First-principles data

| crystal | space group | case | method | remark | result |
|---|---|---|---|---|---|
| D022 Al3V | - | gold atom occupying an aluminum lattice site (Au_Al) (site 2 of 2), 1 in 27 | hybrid DFT (HSE06) | - | electronic density of states near the Fermi level (within about 0.4 eV) 0.287 states/eV per atom |
| ZnSnSSe | - | bromine atom occupying a selenium lattice site (Br_Se) in a sheet, 25% Br | hybrid DFT (HSE06) | doubtful: the run may have ended in a false, metastable or unconverged electronic or spin state | electron work function 5.06 eV |
| CdAt3 | C2 | Br substituting for At (site 1 of 4), 1 in 24 | DFT (PBEsol) | - | substitution energy E_sub -0.53 eV |
| AlWO4 | C2/m, no. 12 | germanium atom occupying an aluminum lattice site (Ge_Al), 1 in 6 | DFT (LDA) | doubtful: the run may have ended in a false, metastable or unconverged electronic or spin state | total spin magnetic moment of the cell 0.001 μB; largest atomic spin magnetic moment 0.000 μB |
| MgBiS2Br | - | (100) film, about 13 Å thick (on the ordered crystal's own axes) | HISS | - | IP 5.93 eV |
| K2PdZnCdCl8 | Cm | - | DFT (PBEsol) | - | formation enthalpy -1.26 eV atom⁻¹ |
| cubic BP | - | (110) surface, 19.2 Å film | r2SCAN+rVV10 | - | IP 5.70 eV |
| β-MoMgO4 | - | sodium atom occupying a magnesium lattice site (Na_Mg) (site 1 of 2), 1 in 8 | DFT (r2SCAN) | - | total spin magnetic moment of the cell 1 μB; largest atomic spin magnetic moment 0.383 μB |
| PbInBa2P | - | thin film exposing the (010) face, about 10 Å thick (on the ordered crystal's own axes), with Al for the outermost In | DFT (PBEsol) | - | mean nearest-neighbor separation 2.775 Å; thickness t measured between outermost atomic centres 7.580 Å; nearest-neighbour distance from a substitution site to the rest of the slab 2.290 Å |
| CuK3C4N4 | R3c, no. 161 | arsenic atom occupying a carbon lattice site (As_C) (2-fold site), 1 in 8 | DFT (r2SCAN) | - | total spin magnetic moment of the cell 1 μB; largest atomic spin magnetic moment 0.347 μB |
| ZnSc6Sb2 | P-62m, no. 189 | - | DFT (PBEsol) | - | elastic constant C33 111.1 GPa; elastic constant C44 56.62 GPa; Voigt-Reuss-Hill Poisson ratio ν_VRH 0.245 |
| Sc2RhGa3 | P63/mmc | (10-10) surface, 4.5 Å film | hybrid DFT (HSE06) | - | computed band gap E_g 0.00 eV |
| MgY2Te4 | C2/m | - | DFT (LDA) | doubtful: it includes the strain energy of another functional's geometry | formation enthalpy -1.24 eV atom⁻¹ |
| ordered MgSi0.25Ge0.75P0.5As1.5 | P1, no. 1 | - | DFT (PBEsol) | - | formation enthalpy -0.26 eV atom⁻¹ |
| CaNiGa4 | Pmma | (001) surface, 6.8 Å film | PET-OMat-S (machine-learned potential) | - | specific surface energy 0.58 J m⁻² |
| PdRb2H4 | I4/mmm, no. 139 | (100) surface, 6.0 Å film | DFT (PBEsol) | - | electron affinity (EA) 1.58 eV |